Computed values

Calculations on a Bi-on-As substitution in AsIn (zero net charge) with r²SCAN yield a Bi off-site displacement Δr of 0.00 Å.